DFT results

We ran hybrid DFT (HSE06) on Ru at an interstitial site in rhombohedral indium(II) selenide (remark: a lower state may be missing; this method missed its lab check on levels) and found that its emission width at 300 K (electron capture at charge +1) is 0.27 eV.
When the recoil ejection of O from the surface of initially bare TiN(100), then modified (N replaced by O: 5.6 per nm²) (kick along the outward normal to the O atom, which has 5 O-Ti bonds to the surface and lies 0.16 Å below the highest atom, 0.71 nm² cell at 0 K) is calculated with DFT (r2SCAN) (remark: not checked against measurements), the frozen-atom removal energy (to take neutral O far away with every atom frozen) is 8.21 eV.